Calculated properties

compound; system; theory; remark; out-of-plane 2D polarization (positive upward) [pC/m]; electrostatic potential step (vacuum above minus below) [V]
monolayer In2Te3 in the α-In2Se3 structure; relaxed from a polar start, fourfold metal below and sixfold above; HSE06 on r2SCAN+rVV10 geometries; not checked against measurements; -9.11; -1.029
single quintuple layer of In2SSe2 in the α-In2Se3 type with S-In-Se-In-Se atomic sheets from the bottom; relaxed from a polar start, fourfold metal below and sixfold above; HSE06 on r2SCAN+rVV10 geometries; "not checked against measurements; another form is lower than the polar one"; -11.54; -1.304